When trigonal ZnMg2PAs (P3m1, no. 156) is calculated with LDA (remark: without LO-TO splitting), the highest Γ-point phonon frequency is 355 cm^-1.